Calculations on MgCrVO4 (space group Imma) with derived from the RPA on the spins' coupling (on r²SCAN+U's orbitals) yield a lead of the best antiparallel order over parallel spins by the RPA of 28 meV per magnetic atom.
Calculations on Mo2NaO14P4 (space group P1) with derived from the RPA on the spins' coupling (on r²SCAN+U's orbitals) (remark: too small to rank the orders) yield a lead of the best antiparallel order over parallel spins by the RPA of 0.0 meV per magnetic atom.
Calculations on GaMoF6 (space group R-3) with derived from the RPA on the spins' coupling (on r²SCAN+U's orbitals) (remark: too small to rank the orders) yield a lead of the best antiparallel order over parallel spins by the RPA of 1 meV per magnetic atom.
With derived from the RPA on the spins' coupling (on r²SCAN+U's orbitals), we obtain for Cd2MnTe3 (space group P3m1) a lead of the best antiparallel order over parallel spins by the RPA of 17 meV per magnetic atom.
With derived from the RPA on the spins' coupling (on r²SCAN+U's orbitals), we obtain for MgMnTe2 (space group I-42d) a lead of the best antiparallel order over parallel spins by the RPA of 25 meV per magnetic atom.
With derived from the RPA on the spins' coupling (on r²SCAN+U's orbitals), we obtain for Ca2O3V (space group P-3m1) a lead of the best antiparallel order over parallel spins by the RPA of 85 meV per magnetic atom.
With derived from the RPA on the spins' coupling (on r²SCAN+U's orbitals), we obtain for HfO4V (space group C2/m) (remark: too small to rank the orders) a lead of the best antiparallel order over parallel spins by the RPA of 0.4 meV per magnetic atom.
With derived from the RPA on the spins' coupling (on r²SCAN+U's orbitals), we obtain for BaFe4MgO7 (space group Cc) a lead of the best antiparallel order over parallel spins by the RPA of 155 meV per magnetic atom.
Calculations on Mn2O8Te3 (space group C2/c) with derived from the RPA on the spins' coupling (on r²SCAN+U's orbitals) yield a lead of the best antiparallel order over parallel spins by the RPA of 9 meV per magnetic atom.